First-principles data

hybrid DFT (HSE06) predicts that a (110)-oriented La3Pd surface (space group Cmcm) (7.3-Å-thick slab) has a theoretical electronic band gap of 0.0 eV.
DFT (r2SCAN) predicts that a (110)-oriented SrH4N2 surface (space group I41/amd) (5.8-Å-thick slab) has a theoretical electronic band gap of 2.8 eV.
vdW-DF-cx gives the (0001) surface of Ta3Mo4 (space group R-3m) (19.5 Å film) a theoretical electronic band gap of 0.0 eV.
DFT (PBEsol) gives a (001)-oriented surface of cobalt phosphoselenide (CoPSe) (space group Pbca) (5.5-Å-thick slab) a theoretical electronic band gap of 0.0 eV.
HSE06+D3(BJ) predicts that a freestanding sheet of ZrTi2SnSe8 (space group P2/m) (2-layer) has a theoretical electronic band gap of 0.5 eV.
HSEsol predicts that a (110)-oriented MgCu5 surface (space group C2/m) (10.0-Å-thick slab) has a theoretical electronic band gap of 0.0 eV.
vdW-DF2 gives a (001)-oriented MoNiP surface (space group Pnma) (10.4-Å-thick slab) a theoretical electronic band gap of 0.0 eV. As measured, bulk MoNiP (Fe2P type, P-62m) has a band gap of 0 eV (a metal, no gap).
DFT (LDA) predicts that a (100)-oriented K2CdCl4 surface (space group C2/m) (22.9-Å-thick slab) has a theoretical electronic band gap of 3.4 eV.